First-principles data

Gd$_{2}$SiO$_{5}$(210) slab (No. 62) by r²SCAN → IP 6.3 eV
Rb$_{24}$La$_{7}$WSb$_{16}$O$_{48}$ (No. 8) by r²SCAN (remark: the magnetic order is undecided) → magnetic moment 0.0 μB/atom
WO$_{3}$ (No. 57) by G₀W₀@r²SCAN → onset energy of fast electron-initiated impact ionization (G0W0) 9.2 eV, G0W0 onset of fast hole-initiated impact ionisation 5.2 eV, G0W0 electron lifetime at 15 eV above the CBM 1.52 fs, calculated G₀W₀ bandgap E$_{g}$ entering the impact ionisation rates 2.99 eV [experiment: WO3 (phase not stated): band gap = 2.7 eV (indirect, approximate)]
Rb$_{2}$TiW$_{3}$O$_{12}$ (No. 166) by DD-RSH-CAM with spin-orbit coupling → calculated bandgap energy 4.6 eV
HgIn$_{4}$As$_{4}$Se (No. 160) by r²SCAN+rVV10 → mass density 6.09 g/cm³, signed distance to the hull of all other phases (positive above) 10 meV atom⁻¹, E$_{coh}$ per atom 2.97 eV per atom, N(E$_{F}$) 0.00 per eV per atom
Ba8ScCr7F40 (P1) by r²SCAN+U (remark: the magnetic order is undecided) → magnetic moment 0.1 μB/atom
chalcopyrite ZnSnAs$_{2}$(110) slab (No. 122) by r²SCAN+rVV10 → adsorption energy (E$_{ad}$) of an intact H$_{2}$S molecule with the exchange-correlation functional employed -0.86 eV
rhombohedral LaWN$_{3}$ by r²SCAN → effective static dielectric constant seen by a point charge 67.3
Hf$_{4}$AlP(111) slab (No. 97) by r²SCAN+rVV10 → work function 4.0 eV
Ti$_{4}$AlC$_{3}$ (No. 194), dilute Re solute by r²SCAN → solution energy of Re -0.04 eV, solution enthalpy ΔH$_{sol}$ of Re at the solid solubility limit 0.54 eV, misfit volume of Re -4.7 Å3
YPdCu (No. 51) by r²SCAN → formation energy per atom -0.5 eV per atom
TiFeNi$_{14}$ (No. 123) by r²SCAN → magnetic moment 0.7 μB/atom
TlSb (No. 216) by r²SCAN+rVV10 → magnetic moment 0.0 μB/atom
D024 HfPt$_{3}$ (No. 194) by r²SCAN → mass density 19.70 g/cm³, signed distance to the hull of all other phases (positive above) -148 meV atom⁻¹, E$_{coh}$ per atom 7.00 eV per atom, N(E$_{F}$) 0.09 per eV per atom
gamma′-Ni$_{3}$Ga by r²SCAN → Fermi velocity (RMS average) 4.01 10⁵ m/s, ω$_{p}$ (E ∥ a) 4.35 eV, plasma energy along the b direction 4.35 eV, ω$_{p}$ (E ∥ c) 4.35 eV
Sb2TeSe2 (R3m) by HSE → calculated E$_{g}$ (direct) 0.49 eV, calculated E$_{gap}$ with SO coupling 0.15 eV
TmAgTe2 (P-421m) by r²SCAN → formation energy per atom -1.1 eV per atom
Ca$_{3}$Ga$_{3}$Al$_{2}$(010) slab (No. 63) by r²SCAN (remark: on (010), C next to Ca, H to Ca and Ga) → r²SCAN barrier height ΔE‡ for dissociating adsorbed CH$_{4}$ 1.36 eV, r2SCAN CH$_{4}$(g) dissociative chemisorption barrier 1.195 eV, r²SCAN co-adsorption energy of adjacent CH$_{4}$ fragments 0.57 eV, transition-state (TS) energy for CH$_{4}$ splitting at the r2SCAN level 1.19 eV
arsenopyrite-type RuSbTe (P21/c) by HSE → calculated bandgap energy 1.5 eV [experiment: band gap = 0.5 eV (thermal gap, from data above 500 K, resistivity vs temperature)]
Zn$_{2}$SnSiAs$_{4}$ (No. 82), Sb at the Sn position ($\mathrm{Sb_{Sn}}$) by the study of a defect in HSE06 (with r²SCAN's lattice and size correction) → HSE06 donor ionization energy 0.23 eV, distance of the deepest charge transition level from the closer band edge, calculated with HSE06 0.23 eV
LiRu$_{3}$Al$_{4}$(310) slab (No. 229) by r²SCAN → surface energy γ 2.3 J m-2
TiCuGa$_{2}$ (No. 123) by r²SCAN → mass density 7.31 g/cm³, signed distance to the hull of all other phases (positive above) -30 meV atom⁻¹, E$_{coh}$ per atom 3.96 eV per atom, N(E$_{F}$) 0.38 per eV per atom
CuMnInSe$_{3}$ (No. 20) by r²SCAN+rVV10 → V/N 24 Å³ per atom
RhSe2 (Pnma), (101) surface by RPBE (remark: on (101), C next to Rh, H to Se) → E$_{ads}$(dissociated CH$_{4}$, adjacent fragments, RPBE) 1.47 eV